First-principles data

We ran RPBE//rev-vdW-DF2 on BH$_2$F(a) → BHF(a) + H(a) on the Rh(211) facet (remark: further bonds break past the saddle; the top lies below the separated reactants or products) and found that its activation energy (E$_a$) relative to the adsorbed reactant state is 0.03 eV and its apparent activation energy relative to the gas-phase reactant is -1.52 eV. When perovskite SrHfO3 ((001) film at 0% biaxial strain, space group Pnma, pseudocubic axes a ≤ b) is calculated with DFT (LDA) (remark: the same calculation in r2SCAN+rVV10 missed its lab check; r2SCAN+rVV10 missed a lab check of how strain shifts anatase's soft mode), the soft-mode frequency ω$_s$ in the a direction is 190 cm⁻¹, the frequency of the b-polarised soft phonon is 129 cm⁻¹, the wavenumber of the soft transverse optical phonon polarised along c is 190 cm⁻¹, the soft-mode share of the a-axis lattice permittivity is 0.19, the relative weight of the soft mode in the phonon part of the permittivity (E ∥ b) is 0.24 and the c-axis soft-mode contribution normalized to the c-axis ionic dielectric constant is 0.19. When the reaction N-H* + HfCp(NMe2)3 → N-Hf(C5H5)(NMe2)2* + HNMe2 (HfCp(NMe2)3 = (cyclopentadienyl)tris(dimethylamido)hafnium) on Si$_3$N$_4$ (amorphous, 4.3 F and 4.3 NH per nm² of surface) (1.16 nm² cell) is calculated with optB88-vdW//r2SCAN+rVV10 (remark: not checked against measurements; its edge-sharing tetrahedra may be unusually reactive; one patch of a glass that a learned potential made; the slab has a lower form), the energy of the separated products relative to the separated reactants, with surface annealing is -1.03 eV. When the gas-phase ion-pair formation e⁻ + InMe2Br → InMe2⁺ + Br⁻ + e⁻ is calculated with B2GP-PLYP-D3(BJ)//ωB97X-D3(BJ) (remark: not checked against measurements), the 0 K thermochemical threshold energy is 6.36 eV. We ran r2SCAN-D4/SMD//B3LYP-D4 on the aqueous cleavage of the Sn-O bond of Sn(OH)3-OGa(OH)2(H2O) (a cluster model of an oxide of In, Ga, Zn or Sn, such as IGZO or ITO) by H3PO4 (3 further explicit waters, etchant at 1 mol/L, a path on which the metal first binds the new group) (remark: this method missed its lab check; includes the metal's uptake of water; the metal may hold too few waters; forms with a further bridge, which can be much lower, were left out) and found that its G(INT3) − G(separated reactants) at 25 °C with the bond intact and a new non-water group bound to the metal is -98.5 kJ mol⁻¹ and its relative Gibbs energy of the post-reaction complex (25 °C, separated reactants as zero) is -56.2 kJ mol⁻¹. When interstitial H in hexagonal La2O3 (space group P-3m1) (net spin 1 μB at charge 0 and 0 μB at charge -1, in a metastable form at charge 0) is calculated with DFT-r2SCAN (remark: one charge is never the lowest (negative U)), the configuration-coordinate difference ΔQ between the q = 0 and q = -1 equilibrium geometries is 3.15 amu^½ Å and the largest shift in atomic position between the relaxed 0 and -1 charge states is 0.09 angstrom. When the reaction Si-CH3 + H2 → Si-H + CH4 of one molecule with one Si-CH3 bond in OSG network (SiCOH) of composition Si$_{22}$C$_{22}$O$_{33}$H$_{66}$ with as many CH3 groups as silicon atoms (at one 1.85 Å bond picked for a low transition state, with the attacked Si bonded to 2 O and 2 C, and the leaving C to 3 H and 1 Si at angles of 111°, 111° and 113° to the bond) is calculated with r2SCAN+rVV10 (remark: this method missed its lab check on reaction energies; the glass is a bond-switching model), the energy change on reaction (starting from the free gas and the empty glass, by-product lost to the gas phase, negative if energetically favoured) is -0.01 eV. When an isolated slab of 8 cation layers cleaved from bulk α-Al$_2$O$_3$ (corundum, R$\bar{3}$c) along the (01$\bar{1}$2) plane (indexed on a 4.8 × 4.8 × 13.0 Å cell, with 1 × (O added as a peroxide) on each face per 24 Å² cell) is calculated with r2SCAN+rVV10 (remark: not checked against measurements), the mean bond length of peroxide O bound to 3 cations (at the surface) is 1.92 Å and the mean Bader charge of peroxide O bound to 3 cations (at the surface) is -1.06 e. We ran r2SCAN+rVV10 on the reaction [C4H9S]* + HfCl4 → Cl* + [C4H9S]HfCl3 at a full inhibitor layer of butanethiol (bound by BuSH → C4H9S* + ½ H2; 6.1 per nm²) on Co(0001) (clean surface) (1.47 nm² cell) (remark: not checked against measurements; the separated products may be too high) and found that its reaction energy from the separated reactants to the separated products is 0.98 eV. We ran LC-ωPBE-D3(BJ)/SMD//B3LYP-D4 on the aqueous oxidation of the Si-Si bond of SiH2-SiH2 in the ring SiH2(SiH2)3 (a cluster model of amorphous silicon) by peracetic acid (3 further explicit waters, etchant at 1 mol/L, an alternative to the lowest path found, one-step oxidation) (remark: this method missed its lab check) and found that its Gibbs free energy barrier at 25 °C (largest rise from the reactants or any preceding minimum) is 110.3 kJ mol⁻¹. When a free-standing (0001) film of 3 cation layers cut from wurtzite (P63mc) GaN (2×2 cell, with 3 × (F⁻ added on the positive face and H⁺ added on the negative face) per 35 Å² cell) is calculated with HSE06 on r2SCAN+rVV10 geometries (remark: not checked against measurements), the surface formation energy (mean of both faces, relative to the crystal and free HF at 0 K) is 0.16 J m-2 and the relative energy (bulk P63mc wurtzite plus free HF at 0 K set to zero) is 58.0 meV per cation. We ran DLPNO-CCSD(T)/CBS//B3LYP-D4 plus ωB97M-V/SMD solvation on the Si–Si cleavage step in silicon wet etching by aqueous HO$_2$⁻ (cluster model SiH(SiH$_3$)$_2$-SiH$_3$, no O–O cleavage) (3 further explicit waters, etchant at 1 mol/L, an alternative to the lowest path found, associative path) (remark: this method missed its lab check) and found that its Gibbs free energy barrier at 25 °C (largest rise from the reactants or any preceding minimum) is 97.0 kJ mol⁻¹.